amorphous InGaZnO4 of low density (5.24 g/cm³), In atom (bonded to 5 O; 3.63 Å from the defect) at interstitial H (charge -1; as H on metal; nearest metals Ga at 1.6 Å, Zn at 2.4 Å, Zn at 2.4 Å, Zn at 2.8 Å and In at 3.0 Å) by HSE06 on r²SCAN geometries (remark: such values missed their lab check, which had only other elements; a learned potential made the glass; usually not the lowest form at this charge) => quadrupole coupling C_Q of ¹¹⁵In 279 MHz